DFT results

Task: estimate the LDA result for a (1 0 0)-oriented surface of PbB2Se4 (I422) (film thickness 7.4 Å).
Answer: ionisation energy 5.7 eV

Q: What does vdW-DF2 give for VCu2 (Cmcm)?
A: The N(E) within ~0.4 eV of EF is 0.889 states/eV per atom.

Task: estimate the GGA-PBEsol result for the (100) surface of RuPt4Pd3 (I4/mmm) (9.7 Å film).
Answer: E_vac − EF 5.4 eV

Task: estimate the GAM result for a Ru_Mn center in a sheet of Mn2NiO8 (on 1 of 6 sublattice sites).
Answer: net spin magnetisation per cell 5 μ_B and largest single-site spin moment (m_max) 1.288 μ_B

Q: What does r²SCAN give for the (100) surface of Ni3Sn (I4/mmm) (3.8 Å film)?
A: The E_vac − EF is 4.6 eV.

Task: estimate the GGA-PBEsol result for Mn substituting for Zn in ilmenite-type ZnGeO3 (R-3) (1 in 8).
Answer: net spin magnetisation per cell 5 μ_B and largest single-site spin moment (m_max) 4.162 μ_B

Q: What does r2SCAN+D3(BJ)-ATM give for B substituting for C (next to 6 Ti) in HfTiGaC (P-3m1) (1 in 8)?
A: The N(E) within ~0.4 eV of EF is 0.357 states/eV per atom.

Task: estimate the r²SCAN result for La2Pd5Si2 (P4/mmm).
Answer: N(E) within ~0.4 eV of EF 0.445 states/eV per atom

Task: estimate the r2SCAN+SOC result for VCo3 (Pm-3m).
Answer: N(E) within ~0.4 eV of EF 0.793 states/eV per atom

Task: estimate the PET-OMat-S (machine-learned potential) result for Sn substituting for Ta in Ta2O5 (Cmmm) (1 in 8).
Answer: substitution energy E_sub 5.9 eV

Q: What does PET-OMat-S (machine-learned potential) give for Mn4Co3Ni (I4/mmm)?
A: The formation enthalpy is -0.1 eV/atom.

Q: What does EAM (force field) give for TaAuAg (P4/nmm) (remark: without LO-TO splitting)?
A: The maximum zone-center phonon frequency (no LO-TO splitting) is 144 cm⁻¹.